Simulation summary

r2SCAN gives a Zn atom (bonded to 4 O; to 3 O without the defect; 2.62 Å from the defect) at interstitial H (charge +1; as a hydroxyl; nearest metals Zn at 2.3 Å, Zn at 2.6 Å, Zn at 2.6 Å, Zn at 2.7 Å and Ga at 2.8 Å) in amorphous InGaZnO4 (remark: not checked against measurements; a learned potential made the glass; without the cell's charged background, about 0.2 eV higher per unit of positive charge; with the core hole its sign may differ) an initial-state ΔBE(Zn 1s) vs. the Zn mean in the defect-free film of 1.06 eV and a ΔEB(Zn 1s, initial state) with respect to the same site in the defect-free cell of 0.24 eV.